tetragonal Cr2Mn3Al (P4/mmm, No. 123), (100)-plane biaxial strain: +0.75%; MACE-MPA-0 (machine-learned potential); strain energy per atom: 1.334 meV per atom; average in-plane stress (σxx + σyy)/2 (tensile > 0): 2.395 GPa